We ran RPBE ΔSCF on r2SCAN+rVV10 geometries on an As atom (bonded to 3 O) of gaseous triethoxyarsine (As(OEt)3) (isolated molecule) (remark: its lab check passed, but lacked some of these elements; its calibration, in a metal, may not carry over) and found that its core-level As 3d5/2 binding energy (from the vacuum level, calibrated to one measured line) is 49.29 eV.
When a surface As atom (bonded to H and 3 Ga; 1.6 Å below the surface's top heavy atom; one of 6 alike) of GaAs(110), with one OH on each top Ga and one H on each top As is calculated with r2SCAN ΔSCF on r2SCAN+rVV10 geometries (remark: its lab check passed, but had no case like this; the surface is metastable, as it has a lower form; its calibration, in a metal, may not carry over), the core-level As 3d5/2 binding energy (from the vacuum level, calibrated to one measured line) is 46.33 eV.
When an As atom (in AsH; bonded to H, and to Si and 2 Ni of the surface) of reacted AsH3 (split into AsH (on Ni and Si) and 2 × H (on Si)) on clean NiSi(010) slab (Miller indices referred to the Pnma cell with b shortest) (coverage 0.89 per nm²) is calculated with PBEsol ΔSCF on r2SCAN+rVV10 geometries (remark: its lab check passed, but had no case like this; the thin slab distorts; the surface is metastable, as it has a lower form; its calibration, in a metal, may not carry over; other products may be lower), the core-level As 3d5/2 binding energy (from the Fermi level, calibrated to one measured line) is 41.02 eV.
When an As atom (in AsH2; bonded to 2 H, and to Ge of the surface) of reacted AsH3 (split into AsH2 (on Ge) and H (on Ge)) on bare Ge(100) p(2×2) surface with tilted dimers (coverage 0.78 per nm²) is calculated with PBEsol ΔSCF on r2SCAN+rVV10 geometries (remark: its lab check passed, but had no case like this; its calibration, in a metal, may not carry over; other products may be lower), the core-level As 3d5/2 binding energy (from the vacuum level of the adsorbate-free surface, calibrated to one measured line) is 46.05 eV.